DFT results

Q: What does DFT (PBEsol) give for CrB-type LaGa (Cmcm)?
A: The electronic DOS in a window of about ±0.2 eV centered on the Fermi energy is 0.956 states/eV per atom and the average vF is 2.312 10⁵ m/s.

Task: estimate the MACE-MPA-0+D3(BJ) (machine-learned potential) result for monoclinic Ga3 In1 Se3 Te1 (Cm, No. 8).
Answer: lowest optical-branch frequency at the BZ center (negative for an imaginary mode) 45.85 1/cm

Task: estimate the DFT (PBEsol) result for orthorhombic lead dioxide (Pnma, No. 62) (remark: doubtful: the average over energy may be far from the value at the Fermi level itself, and can even change the other way).
Answer: electronic DOS in a window of about ±0.4 eV centered on the Fermi energy 0.573 states/eV per atom

Task: estimate the r2SCAN meta-GGA result for the (100) face of tetragonal Cl1 I1 Pb1 (P4/nmm, No. 129) (film thickness 14.2 Å).
Answer: ionisation energy 6.64 eV

Q: What does rMS-RPBEl give for the (110) face of monoclinic strontium pyroniobate (C2/m, No. 12) (film thickness 16.9 Å)?
A: The calculated smallest direct gap is 4.282 eV.
In the lab, bulk Sr2Nb2O7 (layered perovskite, Cmc21) shows a band gap of 3.9 eV.

Task: estimate the DFT (PBEsol) result for V_Se^0 (site 2 of 3) in monoclinic Ge3 S2 Se3 Sn2 (Cm, No. 8) (30-atom cell, chemical potentials of the pure elements).
Answer: formation energy 2.29 eV

Q: What does HSE06 hybrid DFT give for V_Ga^0 (site 1 of 2) in rhombohedral Al3 Ga2 P2 Sb3 (R3m, No. 160) (calculated in a cell of 40 atoms)?
A: The calculated largest Eg near the Fermi energy is 0.553 eV and the calculated ε(lowest unoccupied) − ε(highest occupied) is 0.000 eV.

Task: estimate the DFT (PBEsol) result for the (100) surface of MgZr2Sn (I4/mmm) (6.5 Å film).
Answer: surface energy 1.45 J m-2

Task: estimate the r2SCAN meta-GGA result for Pb_Al (3-fold site) in hexagonal Al3 Ir1 (P6_3/mmc, No. 194) (16.7% Pb doping).
Answer: electronic DOS in a window of about ±0.4 eV centered on the Fermi energy 0.277 states/eV per atom

Task: estimate the PET-MAD-S 1.6 (machine-learned potential) result for Cl_Se (site 1 of 2) in trigonal Pt2 S2 Se4 Ti1 (P-3m1, No. 164) (on 1 of 16 sublattice sites) (remark: doubtful: it includes the strain energy of another functional's geometry).
Answer: ΔE_sub 0.15 eV

Task: estimate the DFT (PBEsol) result for Y_Ca in tetragonal Ca1 Mg1 Sn6 (P4/mmm, No. 123) (on 1 of 4 sublattice sites).
Answer: ΔE_sub -0.24 eV

Task: estimate the r2SCAN meta-GGA result for the (110) face of orthorhombic Cd1 Mg1 Te2 (Pmn2_1, No. 31) (film thickness 11.9 Å).
Answer: surface energy 0.29 J m-2

Q: What does r2SCAN meta-GGA give for Au_Ag (5-fold site) in triclinic silver pyrosulfate (P-1, No. 2) (on 1 of 8 sublattice sites)?
A: The calculated largest Eg near the Fermi energy is 2.464 eV and the calculated ε(lowest unoccupied) − ε(highest occupied) is 2.464 eV.

Q: What does HSE06 hybrid DFT give for the (100) face of tetragonal Bi1 Ge2 Hf1 O8 (I-4m2, No. 119) (film thickness 6.8 Å) (remark: doubtful)?
A: The E_vac − EF is 7.21 eV.

Task: estimate the r2SCAN meta-GGA result for cubic K3 S4 W1 (I-43m, No. 217).
Answer: cell volume per atom 28.5 Å³ per atom

Task: estimate the DFT (PBEsol) result for Fe_Ru in tetragonal Al5 Mo2 Ru1 (P4/mmm, No. 123) (on 1 of 4 sublattice sites).
Answer: ΔE_sub -0.42 eV

Q: What does r2SCAN+D3(BJ)-ATM give for V_Sr^0 (site 1 of 2) in monoclinic In1 La1 Sr2 Te4 (P2/m, No. 10) (calculated in a cell of 32 atoms) (remark: doubtful: the moment doesn't fit the electron count, so bands are partly filled on this k-mesh)?
A: The cell spin magnetic moment is 1.001 Bohr magnetons and the maximum local spin moment is 0.137 Bohr magnetons.

Q: What does vdW-DF2 give for Si_Al in tetragonal Al2 Mo5 Ti1 (P-4m2, No. 115) (on 1 of 8 sublattice sites)?
A: The electronic DOS in a window of about ±0.4 eV centered on the Fermi energy is 0.624 states/eV per atom.

Q: What does DFT (PBEsol) give for La5Ga2 (Ibam)?
A: The a-axis lattice constant is 7.929 Å, the b-axis length is 15.07 Å, the c-axis lattice parameter is 6.698 Å, the density ρ is 6.922 g/cc, the mean nearest-neighbour (NN) spacing is 3.163 Å and the closest atom–atom distance is 3.110 Å.

Task: estimate the DFT (PBEsol) result for the (110) face of monoclinic Mo4 Nb4 W3 (C2/m, No. 12) (film thickness 13.3 Å).
Answer: electronic DOS in a window of about ±0.2 eV centered on the Fermi energy 0.713 states/eV per atom

Task: estimate the DFT (PBEsol) result for the (010) face of orthorhombic Ba1 O6 Ru2 (Pbam, No. 55) (film thickness 10.1 Å).
Answer: calculated VBM–CBM gap 0.00 eV

Q: What does r2SCAN meta-GGA give for N_C in cubic C1 Mn3 Sn1 (Pm-3m, No. 221) (on 1 of 7 sublattice sites)?
A: The electronic DOS in a window of about ±0.4 eV centered on the Fermi energy is 0.553 states/eV per atom, the electron spin polarization in an energy window around EF is -34.71 %, the cell spin magnetic moment is 76.79 Bohr magnetons and the maximum local spin moment is 3.502 Bohr magnetons.

Task: estimate the r2SCAN meta-GGA result for the (100) face of tetragonal Cu2 Ni1 Rh1 (I-4m2, No. 119) (film thickness 5.5 Å) (remark: doubtful).
Answer: E_vac − EF 4.81 eV

Q: What does r2SCAN meta-GGA give for the (010) surface of MgHg2SeTe2 (Cm) (9.0 Å film)?
A: The ionisation energy is 5.64 eV.

Q: What does r2SCAN meta-GGA give for Co substituting for Cu in Rh2Cu (P-3m1) (1 in 9)?
A: The electronic DOS in a window of about ±0.4 eV centered on the Fermi energy is 1.182 states/eV per atom, the electron spin polarization in an energy window around EF is -1.98 % and the maximum local spin moment is 2.157 Bohr magnetons.

Q: What does HSE06 hybrid DFT give for the (100) face of tetragonal Cd5 S2 Se3 (I-4m2, No. 119) (film thickness 4.2 Å)?
A: The surface energy is 0.28 J m-2.

Q: What does DFT (PBEsol) give for a neutral In vacancy (site 4 of 5) in In5AlN2As4 (P3m1) (36-atom cell, from the pure elements)?
A: The formation energy is 1.47 eV.

Q: What does r2SCAN+D3(BJ)-ATM give for the (100) face of beta-silver aluminate (film thickness 5.3 Å)?
A: The conduction band minimum below the vacuum level is 3.70 eV.

Task: estimate the DFT-LDA result for Fe_Zn (site 2 of 3) in trigonal Cd1 Mg4 O8 Zn3 (P3m1, No. 156) (on 1 of 12 sublattice sites) (remark: doubtful: the moment doesn't fit the electron count, so bands are partly filled on this k-mesh).
Answer: calculated largest Eg near the Fermi energy 0.725 eV and calculated ε(lowest unoccupied) − ε(highest occupied) 0.000 eV

Q: What does rVV10 give for As substituting for Te (next to 3 Sb) in GeSb2Se2Te2 (Cm) (1 in 12)?
A: The ΔE_sub is 0.28 eV.

Task: estimate the r2SCAN meta-GGA result for monoclinic Ag4 Cu1 (C2/c, No. 15).
Answer: a-axis lattice constant 4.932 Å, b-axis length 14.16 Å, c-axis lattice parameter 4.919 Å, density ρ 10.15 g/cc, mean nearest-neighbour (NN) spacing 2.746 Å and conventional-cell β 109.5 °

Task: estimate the HSE06 hybrid DFT result for Sb_As (5-fold site) in tetragonal As2 Ge2 Hf1 Zr1 (P4mm, No. 99) (on 1 of 8 sublattice sites).
Answer: ΔE_sub 0.71 eV